Calculations on Ag3In4AsS6 (space group R3, #146) with TASK yield a calculated energy band gap of 1.56 eV.

With TASK, we obtain for Li3MgGeP3 (space group C222_1, #20) a calculated energy band gap of 2.06 eV.

Calculations on Al2TeS4 (space group I4/m, #87) with HSE06+D3 yield a calculated energy band gap of 2.53 eV.

With G0W0 with spin-orbit coupling, we obtain for ordered Mg0.5Zn0.5Se (space group Pmn2_1, #31) a calculated energy band gap of 3.43 eV.

With r2SCAN+rVV10, we obtain for K2Zn3Te4 (space group Ibam, #72) a calculated energy band gap of 2.00 eV.

With hybrid DFT (HSE06), we obtain for SnGeSi4 (space group R-3m, #166) a calculated energy band gap of 0.43 eV.

With DFT (r2SCAN), we obtain for Dy5Mg24 (space group I-43m, #217) (remark: 4f levels left out) a calculated energy band gap of 0.00 eV.

With DD-RSH-CAM with spin-orbit coupling, we obtain for ordered Ga0.5Al0.5Sb (space group P-4m2, #115) a calculated energy band gap of 0.95 eV.